First-principles data

hexagonal La2O3 [P-3m1], Hf on La's site next to N on O's site
functional: HSE06
remark: Hf_La–N_O(+5) may not be converged
transition level ε(5+/3+) measured from the VBM: 1.59 eV
transition level ε(5+/3+) measured down from the CBM: 3.72 eV

As1 P1 Si1 Zn1 [No. 9], H_i, defect formation energy minimized over growth conditions
functional: r2SCAN with HSE06 band edges
midgap formation energy: 1.85 eV

S1 Se1 Zn2 [No. 115], (001) face, top layer half a layer of Zn, then S and, on the other side, top layer half a layer of Zn, then Se
functional: r²SCAN
averaged surface energy E_surf: 0.68 J/m^2
isotropic part of the mean tensile surface stress: -0.3 N/m

In6TeO12 [R-3], (0001) surface, ending in 3 O over 3 O and 3 In, from the bulk band edges
functional: r²SCAN
conduction band minimum below the vacuum level: 5.48 eV